Simulation summary

| crystal | system | functional | remark | result |
|---|---|---|---|---|
| aqueous cleavage of the Ge-F bond of [GeF5-F]²⁻ by water (helped by HF) | 3 further explicit waters, etchant at 1 mol/L, an alternative to the lowest path found, dissociative path | r²SCAN-D4/SMD//B3LYP-D4 | this method missed its lab check; continuum solvation is poor at so high a charge | Gibbs energy barrier at 25 °C (largest rise from the reactants or any minimum reached first) 80.1 kJ/mol |
| H interstitial in amorphous InGaZnO<sub>4</sub> (cooling rate 270 K/ps) | Fermi level at the conduction band minimum, against ½H2 | HISS | a learned potential made the glass; not checked against measurements | standard deviation over sites of the formation energy (charge +1) 0.27 eV; standard deviation over sites of the formation energy (charge -1, counting only the hydride at -1) 0.39 eV |
| the reaction Cu(cyclo[CH2CH2CHCHCH2CHCHCH])(hfac)* → Cu(hfac)* + cyclo[CH2CH2CHCHCH2CHCHCH]* on Cu(111) | hfac: hexafluoroacetylacetonate | harmonic transition-state theory on optB88-vdW//rev-vdW-DF2 | the same calculation in rev-vdW-DF2 missed its lab check on barriers; no saddle, as the path falls straight to the products | log10 of the forward rate constant in s⁻¹ (200 °C) 10.5; log10 of the forward rate constant in s⁻¹ (300 °C) 11.0; log10 of the forward rate constant in s⁻¹ (400 °C) 11.3; log10 of the backward rate constant in s⁻¹ (300 °C, per site at unit coverages) 13.1 |
| δ-phase ZnCl<sub>2</sub>(100) | reaction Zn(NMe2)* + Cl* → Zn vacancy + ZnCl(NMe2)(g) at a top Zn atom (originally bonded to 4 Cl), 1.82 nm² cell | HSE06-D3(BJ)//r²SCAN+rVV10 | not checked against measurements | desorption energy of the etch product 3.21 eV |